Compound & Space group & Case & Theory & Remark & Static dielectric constant κ & expt. \\
\hline
trigonal Al$_{2}$GaN$_{3}$ & P3m1 & -1% biaxial strain in the (11-20) plane & PBEsol & - & 8.9 & - \\
InAl5As6 & P3m1 & +3.6% shear strain between [1-100] and [11-20] & PBEsol & doubtful & 12.5 & - \\
LaScO3 & P-3m1 & - & PBE & - & 34.7 & LaScO3 (Pnma): static permittivity 30 (298 K) \\
cubic Ga$_{2}$Si$_{2}$O$_{7}$ & Fd$\bar{3}$m & at 6 GPa & PBEsol & doubtful & 72.1 & - \\
rocksalt rubidium bromide & Fm$\bar{3}$m & -1% biaxial strain in the (001) plane & PBEsol & - & 5.1 & unstrained RbBr (Fm-3m): static permittivity 4.83 (300 K) \\
CdS & F-43m & on the lattice of CdSe & PBE & doubtful & 13.8 & unstrained CdS (P63mc): static permittivity 8.7 (300 K) \\
wurtzite zinc(II) selenide & - & - & PBE & doubtful & 10.5 & ZnSe (cubic, F-43m): static permittivity 9.1 (300 K) \\
polar orthorhombic hafnia & Pca2$_{1}$ & - & PBEsol & - & 21.4 & HfO2 (orthorhombic ferroelectric, Pca21): static permittivity 30 (approximate value, polycrystalline film) \\